{"compound": "amorphous MgSiO3", "system": "reaction Si-O + HCl → Si-Cl + H-O of one molecule with one Si-O bond, at one 1.57 Å bond picked for a low transition state, with the attacked Si bonded to 4 O, and the leaving O to 1 Si and 1 Mg at an angle of 117° to the bond, before the molecule comes", "method": "r2SCAN+rVV10", "remark": "a learned potential made the glass", "Bader effective charge of the Si being attacked [e]": 3.21, "partial charge (Bader) on the leaving O [e]": -1.59}
{"compound": "a-SiO_x with x = 1.75 (simulation cell: Si40O70)", "system": "reaction Si-Si + HBr → Si-Br + H-Si of one molecule with one Si-Si bond, in the reacted configuration of a chosen 2.38 Å Si–Si bond whose attacked Si is bonded to 3 O and 1 Si and whose leaving Si is bonded to 3 O and 1 Si at 107°, 108° and 118° to it", "method": "r2SCAN+rVV10", "remark": "the glass is a bond-switching model", "Bader effective charge of the Si being attacked [e]": 3.12, "partial charge (Bader) on the leaving Si [e]": 3.14, "Bader effective charge of the Br atom originating from the molecule [e]": -0.68, "net Bader charge on the transferring H [e]": -0.67}
{"compound": "non-crystalline Zn2SiO4", "system": "reaction Si-O + HCl → Si-Cl + H-O of one molecule with one Si-O bond, product, representative 1.65 Å bond, attacked Si with 4 O neighbours, leaving O with 1 Si + 2 Zn neighbours at 117° and 134° to the bond", "method": "r2SCAN+rVV10", "remark": "a learned potential made the glass; other bonds change too; the molecule splits at another bond first; the attacked bond doesn't fully break", "Bader effective charge of the Si being attacked [e]": 3.20, "partial charge (Bader) on the leaving O [e]": -1.46, "Bader effective charge of the Cl atom originating from the molecule [e]": -0.70, "net Bader charge on the transferring H [e]": 0.66}
{"compound": "a-SiC:H (42 at.% H, Si40C44H60)", "system": "reaction Si-C + CH3OH → Si-OCH3 + H-C of one molecule with one Si-C bond, at one 1.88 Å bond picked as typical, with the attacked Si bonded to 3 C and 1 Si, and the leaving C to 2 H and 2 Si at angles of 101°, 113° and 116° to the bond, at the transition state", "method": "r2SCAN+rVV10", "remark": "the glass is a bond-switching model", "Bader effective charge of the Si being attacked [e]": 2.06, "partial charge (Bader) on the leaving C [e]": -1.24, "Bader effective charge of the O atom originating from the molecule [e]": -1.32, "net Bader charge on the transferring H [e]": 0.52}
{"compound": "Si52N56H16 supercell representing Si-rich amorphous SiN:H with 13 at% H", "system": "reaction Si-N + HCl → Si-Cl + H-N of one molecule with one Si-N bond, at one 1.78 Å bond picked for a low transition state, with the attacked Si bonded to 3 N and 1 Si, and the leaving N to 3 Si at angles of 103° and 113° to the bond, at the transition state", "method": "r2SCAN+rVV10", "remark": "the glass is a bond-switching model; the attacked bond doesn't fully break", "Bader effective charge of the Si being attacked [e]": 2.67, "partial charge (Bader) on the leaving N [e]": -2.18, "Bader effective charge of the Cl atom originating from the molecule [e]": -0.61, "net Bader charge on the transferring H [e]": 0.44}
{"compound": "amorphous Si:H at 10 at.% H concentration (cell composition H12Si108)", "system": "reaction Si-H + CH3OH → Si-OCH3 + H2 of one molecule with one Si-H bond, at one 1.5 Å bond picked as typical, with the attacked Si bonded to H at 1.50, Si at 2.33, Si at 2.35 and Si at 2.48 Å, and the leaving H to 1 Si, in the product", "method": "r2SCAN+rVV10", "remark": "a learned potential made the glass", "Bader effective charge of the Si being attacked [e]": 0.75, "Bader effective charge of the O atom originating from the molecule [e]": -1.37}
{"compound": "amorphous HfSiO4", "system": "reaction Si-O + H2S → Si-SH + H-O of one molecule with one Si-O bond, at one 1.66 Å bond picked as typical, with the attacked Si bonded to 4 O, and the leaving O to 1 Si and 2 Hf at angles of 100° and 101° to the bond, in the product", "method": "r2SCAN+rVV10", "remark": "a learned potential made the glass; other bonds change too", "Bader effective charge of the Si being attacked [e]": 3.10, "partial charge (Bader) on the leaving O [e]": -1.30, "Bader effective charge of the S atom originating from the molecule [e]": -0.67, "net Bader charge on the transferring H [e]": 0.64}
{"compound": "Si30B8O72 glass (a borosilicate with cation ratio B:Si = 4:15)", "system": "reaction Si-O + HCl → Si-Cl + H-O of one molecule with one Si-O bond, at one 1.62 Å bond picked for a low transition state, with the attacked Si bonded to 4 O, and the leaving O to 1 B and 1 Si at an angle of 136° to the bond, before the molecule comes", "method": "r2SCAN+rVV10", "remark": "the glass is a bond-switching model", "Bader effective charge of the Si being attacked [e]": 3.26, "partial charge (Bader) on the leaving O [e]": -1.63}